First-principles data

Crystal, Symmetry, Theory, Remark, Calculated band gap [eV]
Al6Mg9Na8SiP16, "Cm, No. 8", hybrid DFT (HSE06), -, 2.6
cesium lutetium tungsten oxide CsLuW2O8, "P-3m1, No. 164", DFT (r2SCAN), -, 5.2
AlCdMgAgS4, "I-4, No. 82", hybrid DFT (HSE06), -, 2.9
ordered WTe1.5Se0.5, "P-6m2, No. 187", hybrid DFT (HSE06), -, 0.6
H3O13SbTe3, "R3m, No. 160", hybrid DFT (HSE06), -, 2.6
potassium molybdenum selenide KMo3Se3, "P63/m, No. 176", hybrid DFT (HSE06), -, 0.0
Al9Mg7Sr2BaCsN16, "P1, No. 1", DFT (r2SCAN), -, 3.0
Ba2MgS3, Pnma, hybrid DFT (HSE06), -, 3.2
ReSiB, "I4mm, No. 107", hybrid DFT (HSE06), -, 0.0
iron chromium oxide Fe2Cr2O9, "C2/c, No. 15", r2SCAN+U+rVV10, -, 2.0
copper oxide Cu3O, "P-31m, No. 162", SCAN, -, 0.0
AgAs2O6, "C2/m, No. 12", hybrid DFT (HSE06), -, 2.0
Cd2Sr3As2Se2, "R-3m, No. 166", hybrid DFT (HSE06), -, 1.4
cesium silver telluride CsAgTe, "Pmma, No. 51", DFT (r2SCAN), -, 1.9
K2Cu2HfTe4, P42/mcm, hybrid DFT (HSE06), -, 2.0
Pr8CoV3O32As4, "I-42m, No. 121", hybrid DFT (HSE06), 4f levels left out, 2.8
Bi5TlB10O24, "Pc, No. 7", HSE06+D3, -, 3.5
calcite-type ScBO3, R-3c, HSEsol, -, 6.3
Ni2VPb, I4/mmm, DFT (r2SCAN), -, 0.0
Be15PtSe16, C2/m, r2SCANh, -, 0.5
SrBi2O2F4, I4/mmm, G0W0 with spin-orbit coupling, -, 4.2
intermetallic Co2MoAl, "Fm-3m, No. 225", DFT (r2SCAN), -, 0.0
Sr5O6, "C2/m, No. 12", hybrid DFT (HSE06), -, 4.8
Mg9Zn2O11HF, "P2/m, No. 10", hybrid DFT (HSE06), -, 5.4